Simulation summary

compound, system, functional, result
w-AlN:B with B at 4.17% of cation sites, "biaxially strained (+1%) (0001) film, single Al₄₆B₂N₄₈ SQS, coherent polarization reversal through the layered hexagonal phase", r2SCAN+rVV10, spontaneous polarization Ps (half the switched charge along c) 132.5 μC/cm²; average anion displacement relative to the cations 1.139 angstrom; anion effective charge Z_eff averaged over its displacement -2.99 e
w-AlN:Gd with Gd at 33.3% of cation sites, "biaxially strained (+2%) (0001) film, single Al₃₂Gd₁₆N₄₈ SQS, coherent polarization reversal through the layered hexagonal phase", DFT-PBEsol, spontaneous polarization Ps (half the switched charge along c) 95.9 μC/cm²
wurtzite ZnO, "(0001) film at -1% biaxial strain, uniform polarization reversal through the layered hexagonal structure", DFT (LDA), spontaneous polarization Ps (half the switched charge along c) 92.6 μC/cm²
w-GaN:B with B at 4.17% of cation sites, "biaxially strained (-2%) (0001) film, single Ga₄₆B₂N₄₈ SQS, coherent polarization reversal through the layered hexagonal phase", DFT (LDA), spontaneous polarization Ps (half the switched charge along c) 147.6 μC/cm²
w-ZnO:Mg with Mg at 4.17% of cation sites, "zero pressure, single Zn₄₆Mg₂O₄₈ SQS realization, uniform (no nucleation or domain walls) switching through the layered hexagonal structure", DFT-PBEsol, spontaneous polarization Ps (half the switched charge along c) 85.3 μC/cm²
w-Al₀.₇₅Sc₀.₂₅N:Ga with Ga at 8.33% of cation sites, "biaxially strained (-2%) (0001) film, single Al₃₂Sc₁₂Ga₄N₄₈ SQS, coherent polarization reversal through the layered hexagonal phase", DFT-PBEsol, spontaneous polarization Ps (half the switched charge along c) 128.9 μC/cm²
w-Al₀.₆₇Sc₀.₃₃N:Y with Y at 8.33% of cation sites, "biaxially strained (+3%) (0001) film, single Al₂₈Sc₁₆Y₄N₄₈ SQS, coherent polarization reversal through the layered hexagonal phase", DFT-PBEsol, spontaneous polarization Ps (half the switched charge along c) 70.1 μC/cm²
w-Al₀.₇₅Sc₀.₂₅N:Y with Y at 2.08% of cation sites, "zero pressure, single Al₃₅Sc₁₂YN₄₈ SQS realization, uniform (no nucleation or domain walls) switching through the layered hexagonal structure", DFT (LDA), spontaneous polarization Ps (half the switched charge along c) 115.6 μC/cm²
wurtzite Al0.67Sc0.33N with Ga on 16.7% of the cation sites, "stress-free, one quasi-random Al24Sc16Ga8N48 cell, uniform polarization reversal through the layered hexagonal structure", r2SCAN+rVV10, spontaneous polarization Ps (half the switched charge along c) 112.8 μC/cm²; average anion displacement relative to the cations 1.090 angstrom; anion effective charge Z_eff averaged over its displacement -3.02 e
w-GaN:Y with Y at 8.33% of cation sites, "biaxially strained (+1%) (0001) film, single Ga₄₄Y₄N₄₈ SQS, coherent polarization reversal through the layered hexagonal phase", r2SCAN+rVV10, spontaneous polarization Ps (half the switched charge along c) 123.0 μC/cm²; average anion displacement relative to the cations 1.216 angstrom; anion effective charge Z_eff averaged over its displacement -3.01 e
w-Al₀.₆₇Sc₀.₃₃N:Ga with Ga at 8.33% of cation sites, "biaxially strained (-2%) (0001) film, single Al₂₈Sc₁₆Ga₄N₄₈ SQS, coherent polarization reversal through the layered hexagonal phase", DFT (LDA), spontaneous polarization Ps (half the switched charge along c) 124.4 μC/cm²
wurtzite GaN with Gd on 8.33% of the cation sites, "(0001) film at -1% biaxial strain, one quasi-random Ga44Gd4N48 cell, uniform polarization reversal through the layered hexagonal structure", DFT-r2SCAN, spontaneous polarization Ps (half the switched charge along c) 130.8 μC/cm²